Task: estimate the HSE06 result for Hg on Al's site in α-Al2O3 (R-3c) (in its lowest form at each charge) (remark: the supercell may bias an open shell's anisotropy; not checked against measurements).
Answer: CTL (+1/0) referenced to the valence band edge, cell volume changed hydrostatically by -1.5% 1.618 eV, CTL (+1/0) referenced to the valence band edge, cell volume changed hydrostatically by +1.5% 1.575 eV, CTL (+1/0) referenced to the valence band edge, -2% in-plane biaxial strain on (001) 1.630 eV, CTL (+1/0) referenced to the valence band edge, +2% in-plane biaxial strain on (001) 1.363 eV, defect level E(+1/0) − E_v in the most stable orientation, uniaxially stressed along [100] to -1% strain 1.571 eV and defect level E(+1/0) − E_v in the most stable orientation, uniaxially stressed along [100] to +1% strain 1.522 eV

Task: estimate the HSE06 result for fluorine on the oxygen site in monoclinic hafnium(IV) oxide (No. 14) (charge-state-specific ground-state geometry) (remark: the supercell may bias an open shell's anisotropy; not checked against measurements).
Answer: CTL (0/-1) referenced to the valence band edge, cell volume changed hydrostatically by -1.5% 5.673 eV, CTL (0/-1) referenced to the valence band edge, cell volume changed hydrostatically by +1.5% 5.595 eV, CTL (0/-1) referenced to the valence band edge, -2% in-plane biaxial strain on (001) 5.828 eV, CTL (0/-1) referenced to the valence band edge, +2% in-plane biaxial strain on (001) 5.485 eV, thermodynamic transition level ε(0/-1) relative to the valence band maximum, uniaxial stress along [100] giving -1% strain 5.681 eV and thermodynamic transition level ε(0/-1) relative to the valence band maximum, uniaxial stress along [100] giving +1% strain 5.571 eV